HSE06 ΔSCF on r2SCAN+rVV10 geometries run on amorphous HfO2 surface with OH at an areal density of 6.7 nm⁻², surface Hf atom (bonded to 6 O, and to O of the adsorbate; 3.0 Å below the adsorbate-free surface's top heavy atom) beside the adsorbed product of the step O-Hf(C5H5)(NMe2)2* + H2O → O-Hf(C5H5)(NMe2)(OH)* + HNMe2 (earlier: HfCp(NMe2)3 binds at O-H and loses NMe2 as HNMe2), adsorbed at a surface density of 0.84 × 10¹⁴ per cm² (remark: its lab check passed, but had no case like this; one small patch, and a learned potential made the glass; its calibration, in a metal, may not carry over; the product may have lower forms; less sure for a transition metal in a compound) finished: Hf 4f7/2 core ionization energy (relative to the vacuum level of the surface with no adsorbate, calibrated using one experimental peak) = 21.04 eV